r2SCAN+rVV10//rev-vdW-DF2 run on reaction HI* → H* + I* on Ru(0001) precovered with 1.3 hfac per nm², 1.59 nm² cell, hfac: hexafluoroacetylacetonate (remark: the same calculation in rev-vdW-DF2 missed its lab check on clean surfaces' barriers; any barrier to entering the layer is left out; the saddle is mainly another motion than the bond's breaking) finished: energy of the transition state relative to the gas-phase reactant = -1.08 eV
transition-state theory with Eckart tunneling on PW6B95-D3(BJ)//ωB97X-D3(BJ) run on the gas-phase oxidative addition Pt(CH3)2(cod) + HBr → PtH(CH3)2(cod)Br, cod: 1,5-cyclooctadiene (remark: the same calculation in ωB97M-V missed its lab check on rates; may be far slower at low pressure) finished: log10 of the rate constant in cm³ molecule⁻¹ s⁻¹ (100 °C, high-pressure limit) = -23.7, log10 of the rate constant in cm³ molecule⁻¹ s⁻¹ (200 °C, high-pressure limit) = -21.6, log10 of the rate constant in cm³ molecule⁻¹ s⁻¹ (300 °C, high-pressure limit) = -20.2, log10 of the rate constant in cm³ molecule⁻¹ s⁻¹ (400 °C, high-pressure limit) = -19.1
rev-vdW-DF2 run on solid K4(OSiMe3)4, molecular solid crystallizing in F-43c, primitive cell containing 2 formula units (remark: this method missed its lab check on differences between like compounds; melting and decomposition are ignored; this method overstates metal-organics' vapor pressures, on average over tenfold; this functional's sublimation energies depend on the pseudopotentials) finished: log10 of the vapor pressure in Pa (25 °C) = -11.1, log10 of the vapor pressure in Pa (175 °C) = -0.1, log10 of the vapor pressure in Pa (225 °C) = 2.0, log10 of the vapor pressure in Pa (275 °C) = 3.8, sublimation temperature at a vapor pressure of 1 Torr = 501 K
r2SCAN+rVV10 run on Ge(110):H, one H on each top Ge atom, after substituting Br for 4.4 H per nm², surface unit cell of 1.36 nm² (remark: from a provisional projection) finished: mean Br-Ge ICOHP (added Br bonded to 1 Ge) = -5.44 eV, mean Br-Ge bond order ICOBI (added Br bonded to 1 Ge) = 0.88
PBEsol ΔSCF on r2SCAN+rVV10 geometries run on hydroxylated hexagonal La2O3(0001) surface at a coverage of 10.0 OH nm⁻², C atom (in C8H20N2OTa; bonded to 2 H, N and C; one of 2 alike) of the adsorbed product of the step O-Ta(NtBu)(NEt2)2* + H2O → O-Ta(NtBu)(NEt2)(OH)* + HNEt2 (earlier: Ta(NtBu)(NEt2)3 binds at O-H and loses NEt2 as HNEt2), θ = 0.83 nm⁻² (remark: its lab check passed, but had no case like this; one of several forms of this termination; the surface is metastable, as it has a lower form; the product may have lower forms; a little less sure, as it converged slowly) finished: core-level C 1s binding energy (from the vacuum level of the adsorbate-free surface, calibrated to one measured line) = 289.39 eV
PBEsol ΔSCF on r2SCAN+rVV10 geometries run on clean Mo(110), surface Mo atom (bonded to 10 Mo, and to N and C of the adsorbate; 0.1 Å above the adsorbate-free surface's top heavy atom) beside reacted SiH2(NEt2)2 (split into C8H21N2Si (on Mo) and H (on Mo)), θ = 0.65 nm⁻² (remark: its lab check passed, but had no case like this; other products may be lower) finished: core-level Mo 3d5/2 binding energy (from the Fermi level, calibrated to one measured line) = 227.88 eV, core-level Mo 3d5/2 binding-energy shift (relative to the substrate's own line) = -0.01 eV
RPBE//r2SCAN+rVV10 run on F-covered bixbyite Y2O3(111) with 3.1 F atoms per nm², reaction Y* + 3 F* + 3 CH3OH(g) → Y vacancy + Y(OCH3)3(g) + 3 HF(g) at a top Y atom (originally bonded to 3 O and 3 F), surface unit cell of 1.94 nm² (remark: r2SCAN+rVV10 missed its lab check on which materials etch) finished: overall reaction energy per atom removed = 7.96 eV
HISS run on Si interstitial defect near the interface between SiO2 and the underlying Si3N4, 2.3 Å inward from interface 1 in amorphous Si3N4, bonded to 2 N at q = +2 and to 1 N + 3 Si at q = -2 (remark: one site in one model; includes a wider rearrangement of the stack; the defect moves or rebonds away from this site; not converged with the cell's size; the same calculation in HSE06 missed its lab check) finished: transition level above valence band of amorphous Si3N4 (-1/-2) = 3.77 eV
PBEsol run on single V adatom on clean MgO(100) (remark: the same calculation in r2SCAN+rVV10 missed its lab check on barriers; assumes that the spin changes freely along the path; functionals disagree on its spin) finished: hopping diffusion barrier in the easiest direction = 0.516 eV
binary-encounter-Bethe (BEB) theory on G0W0 levels//ωB97X-D3(BJ) run on gaseous Ru(EtCp)Et(CO), name: carbonyl(ethyl)(ethylcyclopentadienyl)ruthenium (remark: not checked against measurements) finished: peak total electron-impact ionization cross section = 34.4 Å², electron energy at the peak of the ionization cross section = 73 eV
r2SCAN+rVV10//rev-vdW-DF2 run on Si2H6* → SiH3SiH2* + H* over Si-terminated TaSi2(10-12) in the presence of 7.9 CH3O per nm², 1.53 nm² surface supercell (remark: the same calculation in rev-vdW-DF2 missed its lab check on clean surfaces' barriers; the surface itself rearranges; the layer rearranges into a lower form than its reference; an adsorbed state may be short-lived; it may split as it lands; the layer has a lower arrangement that the search missed; counts from the reactant's rearranged layer; the top may be too high, as its layer is in a higher form than the reactant's; the search may have missed a lower arrangement of the layer; may include a further rebuilding of the surface; the barrier may be far too high, as the top wasn't joined to the reactant; no saddle, as the path falls straight to the products) finished: energy of the proposed path's top above the adsorbed reactant = 0.56 eV
r2SCAN ΔSCF on r2SCAN+rVV10 geometries run on OH-terminated amorphous Al2O3 (7.2 OH nm⁻²), O atom (bonded to H and C; accepting an H bond from O, donating 2 H bonds to O) of intact adsorbed 2,2,6,6-tetramethyl-3,5-heptanedione (enol), θ = 0.45 nm⁻² (remark: not checked against measurements; one small patch, and a learned potential made the glass; the surface is metastable, as it has a lower form) finished: core-level O 1s binding-energy shift (relative to O bonded to H and C in gaseous Hthd) = 0.61 eV, initial-state part of the O 1s shift (relative to O bonded to H and C in gaseous Hthd) = 1.44 eV, final-state (screening) part of the O 1s shift (relative to O bonded to H and C in gaseous Hthd) = -0.83 eV
HSE06 run on quartz (O2Si) (P3_221, trigonal), lead-for-silicon substitution, charge -1, spin 1/2, about C1 symmetry, nucleus: O with 1 Si at 1.59 Å and 1 Pb at 2.18 Å, 2.18 Å from the atom with the most spin finished: principal ¹⁷O hyperfine value (smallest in size) = -70.9 MHz, principal ¹⁷O hyperfine value (middle in size) = -71.3 MHz, principal ¹⁷O hyperfine value (largest in size) = -197 MHz, core-polarization part of the isotropic ¹⁷O hyperfine coupling = 34.5 MHz
r2SCAN ΔSCF on r2SCAN+rVV10 geometries run on bare Cu(110), surface Cu atom (bonded to H and 7 Cu; level with the adsorbate-free surface's top heavy atom; one of 2 alike) beside the adsorbed product of the step H2 → H* + H* (H2 dissociates at a bond to H), coverage 0.93 per nm² (remark: the product may have lower forms) finished: core-level Cu 2p3/2 binding energy (from the Fermi level, calibrated to one measured line) = 932.59 eV, core-level Cu 2p3/2 binding-energy shift (relative to the substrate's own line) = -0.21 eV, initial-state part of the Cu 2p3/2 shift (relative to the substrate's own line) = -0.27 eV, final-state (screening) part of the Cu 2p3/2 shift (relative to the substrate's own line) = 0.06 eV
PBEsol on HSE06 geometries run on 4H-CSi, aluminum-aluminum pair (Al_Si–Al_Si), 4H polytype, charge 0, spin 1, on the quasi-cubic site of Si and the quasi-cubic site of Si, about Cs symmetry, nucleus: Si with 4 C at 1.86 to 1.90 Å, 3.75 Å from the atom with the most spin (remark: the ground state is unsure; probably depends on the cell's size) finished: net spin on the atom (in its Voronoi cell) = 0.008 electrons
r2SCAN+rVV10 run on amorphous InGaZnO4 with 6.9 OH per nm², reaction O-H* + SiH2I2 → O-SiH2I* + HI (first ligand exchange), 1.16 nm² cell (remark: one patch of a glass that a learned potential made) finished: zero-point correction to the adsorption energy before reaction = 0.04 eV, zero-point correction to the reaction energy (from the separated reactants to the separated products) = -0.11 eV
RPBE//r2SCAN+rVV10 run on six-coordinated surface site of ScF3(100), reaction ScBr3* → Sc vacancy + ScBr3(g) at a top Sc atom (originally bonded to 6 F), surface unit cell of 1.62 nm² (remark: not checked against measurements; a state may be metastable; includes a rearrangement of the surface; the vacancy's form may be peculiar to r2SCAN+rVV10) finished: desorption energy of the etch product = 2.42 eV
LDA run on parallel bilayer of MoSi2N4 in AbBcBbA AbBcBbA stacking, under 4 GPa of vertical compressive stress, atomic planes lettered upward, capitals mark anions (remark: not checked against measurements) finished: energy (enthalpy) relative to AbBcBbA BcCaCcB stacking = 130.04 meV per unit cell, interlayer spacing between the facing atomic planes = 3.133 Å
ωB97M-V/SMD//B3LYP-D4 run on the aqueous cleavage of the Si-O bond of Si(OH)2-O in the ring Si(OH)2O(SiH2O) (a cluster model of strained SiO2) by F⁻ with NH4⁺, 3 further explicit waters, etchant at 1 mol/L, its parts already together, associative path (remark: this method missed its lab check) finished: Gibbs energy of the reactant complex relative to the separated reactants (25 °C) = 9.6 kJ/mol, Gibbs energy of the first transition state relative to the separated reactants (Si-F forms, 25 °C) = 19.1 kJ/mol, Gibbs energy of the intermediate relative to the separated reactants (adduct, 25 °C) = -33.2 kJ/mol, Gibbs energy of the second transition state relative to the separated reactants (Si-O breaks, 25 °C) = -28.1 kJ/mol, Gibbs energy of the product complex relative to the separated reactants (25 °C) = -78.4 kJ/mol
r2SCAN+rVV10//rev-vdW-DF2 run on reaction Al(Cp)* → Al* + (Cp)* on Al/Ru-terminated RuAl(110) (remark: this method puts whole depositions too far uphill; an adsorbate's ring lies on the surface, and has nearly left its metal; the slab's lower magnetic state isn't used) finished: reaction energy (each species adsorbed separately) = -0.53 eV
r2SCAN run on amorphous Ga2O3, O atom (bonded to 3 Ga; 2.81 Å from the defect) at an O vacancy holding two H (charge 0; as two H on metals; the missing O was bonded to 3 Ga; nearest metals Ga at 1.7 Å, Ga at 2.1 Å, Ga at 2.9 Å, Ga at 3.2 Å and Ga at 3.5 Å) (remark: not checked against measurements; a learned potential made the glass; with the core hole its sign may differ) finished: initial-state O 1s binding-energy shift (relative to its element's mean in the defect-free film) = 0.46 eV, initial-state O 1s binding-energy shift (relative to the same atom without the defect) = -0.03 eV
HSE06 on r2SCAN+rVV10 geometries run on (Sr, Ti)-codoped w-AlN with Sr on 25% and Ti on 25% of cation sites, no applied stress, one SQS realization with cell contents Al24Sr12Ti12N48 (remark: this method missed its lab check) finished: calculated band gap (counting any defect levels) = 2.35 eV
ωB97X-D3(BJ) run on prereaction complex for gas-phase formation of MoO2(OH)2 and HCl from MoO2(OH)Cl and H2O by protonolysis, 2S+1 = 1 finished: H-Cl distance (bond that the reaction forms) = 2.72 Å, H-Cl Mayer bond order (bond that the reaction forms) = 0.00
r2SCAN+rVV10//rev-vdW-DF2 run on Co(tmeda)Cl2 adsorbed on Co/Si-terminated CoSi2(110), tmeda: tetramethylethylenediamine (remark: the same calculation in rev-vdW-DF2 missed its lab check on binding energies; some starts fell apart, so it may be short-lived) finished: harmonic free energy of adsorption at 10 Pa (200 °C) = -0.27 eV, harmonic free energy of adsorption at 10 Pa (300 °C) = 0.06 eV, harmonic free energy of adsorption at 10 Pa (400 °C) = 0.38 eV